r2SCAN gives Pd2TiAl (P4/mmm) a Neel temperature of 152 K and a fastest magnon speed of 7.3 km/s.
r2SCAN gives a neutral In vacancy in CuInSeS (I212121) (In-rich) (remark: ends as Cu on In's site beside a vacancy of Cu) a defect formation energy of 2.0 eV.
r2SCAN+rVV10 gives Cs3Pm2BiS6 (C2/m) (remark: 4f levels left out) a computed band gap with spin-orbit coupling of 2.59 eV and a computed least direct gap with spin-orbit coupling of 2.61 eV.
r2SCAN predicts that Mn3Cr2O8 (C2/m) has a mean field temperature of 273 K, a Curie Weiss temperature of -233 K, a magnon bandwidth of 65 meV, a fastest magnon speed of 13 km/s and a slowest magnon speed of 3.0 km/s.
r2SCAN with HSE06 band edges gives the As_{i} defect in triclinic Ag2VO2(AsO4) (P-1, no. 2) (remark: further charges may be stable) a unpaired electrons (charge +2) of 1.
r2SCAN with HSE06 band edges gives interstitial O in M'-YTaO4 (P2/c) (in the growth that favours it most) a formation energy with Fermi level at valence band top (charge +2) of 1.01 eV.
r2SCAN+rVV10 gives tetragonal NbP(001)/tetragonal Fe2B(101) (remark: the work of separation and contact potential missed their lab checks) a work of separation of 3.31 J/m² and a contact potential of 0.36 eV.
HSE06 + spin-orbit coupling gives electrons in the conduction band of triclinic Ba3Sb2O6 (P-1, no. 2) a highest power factor over relaxation time (300 K) of 8.5 ×10¹⁰ W/(m K² s), a highest power factor over relaxation time (600 K) of 9.4 ×10¹⁰ W/(m K² s) and a highest power factor over relaxation time (900 K) of 11 ×10¹⁰ W/(m K² s).